DFT results

hybrid DFT (HSE06) run on ZrNb2O7 in Pa-3 finished: net magnetization = 0.00 μB/atom
r2SCAN+rVV10 run on Hf2ZnN in Cmcm finished: net magnetization = 0.00 μB/atom
r2SCAN+rVV10 run on PbSi₃Te₄ in R3m, no. 160 finished: net magnetization = 0.00 μB/atom
DFT (r2SCAN) run on Mg₃S₄Zn in Pmn2₁, no. 31 finished: net magnetization = 0.00 μB/atom
DFT (r2SCAN) run on SrMn2P2 in P-3m1 finished: net magnetization = 0.00 μB/atom
DFT (r2SCAN) run on C₆Cs₂IrLiN₆ in Fm-3m, no. 225 finished: net magnetization = 0.00 μB/atom
hybrid DFT (HSE06) run on BaGa₂Mg₂N₄ in Cm, no. 8 finished: net magnetization = 0.00 μB/atom
DFT (r2SCAN) run on B₂LaNi₂ in I4/mmm, no. 139 finished: net magnetization = 0.00 μB/atom
r2SCAN+rVV10 run on Bi₄CaTi₃ in Fmmm, no. 69 finished: net magnetization = 0.00 μB/atom
DFT (r2SCAN) run on Cu₂MgSm₂ in P4/mbm, no. 127 (remark: 4f moments left out) finished: net magnetization = 0.00 μB/atom
hybrid DFT (HSE06) run on CdGa₄P₄S in Cm, no. 8 finished: net magnetization = 0.00 μB/atom
rev-vdW-DF2 run on cubic GeTe in Fm-3m finished: net magnetization = 0.00 μB/atom